According to DFT-PBE, LaGdGe2Sn2 in Pmm2 (2 + 2 superlattice) has a mean bond length at the Gd site for 12-fold coordination of 3.446 Å.